Within r2SCAN ΔSCF on r2SCAN+rVV10 geometries, an F atom (in a molecule with no bond to the surface; bonded to Cl; F-Cl 1.63 Å) of intact adsorbed ClF3 on fluorinated monoclinic HfO2(-111), with 18.3 F per nm² (coverage 0.76 per nm²) (remark: its lab check passed, but had no case like this; the surface is metastable, as it has a lower form; partly dissociated, with a bond stretched by over 18%; a bond of the surface opens; less sure, as electrons probably drifted into a level that the hole pulls down) is found to have an EB(F 1s) (adsorbate-free surface E_vac = 0, calibrated to one experimental line) of 693.87 eV.